Calculated properties

[HSE] H_i near the m-ZrO2(001)/a-SiO2 interface, 1.5 Å into the amorphous SiO2 from interface 1, bonded to 1 O at charge +1, bonded to 1 Si at charge -1 (remark: one site in one model; the H stays a proton, with its electrons on the stack's own atoms; this method missed its lab check): isotropic Zr-91 hyperfine coupling of the atom with the most spin (charge state 0) = 61.8 MHz
[HSE] H_i near the o-Hf0.5Zr0.5O2(100)/a-Al2O3 interface, 0.2 Å into the orthorhombic Hf0.5Zr0.5O2 from interface 2, bonded to 1 O at charge +1, bonded to 1 Al at charge -1 (remark: one site in one model; the H stays a proton, with its electrons on the stack's own atoms; this method missed its lab check): isotropic Zr-91 hyperfine coupling of the atom with the most spin (charge state 0) = -237.6 MHz
[HSE] V_O near the interfaces of a ZrO2/SiO2 bilayer on Si(001), 3.7 Å into the amorphous ZrO2 from interface 3, the second interface of SiO2 with ZrO2, at a site bonded to 3 Zr (remark: one site in one model; this method missed its lab check): isotropic Zr-91 hyperfine coupling of the atom with the most spin (charge state +1) = -281.7 MHz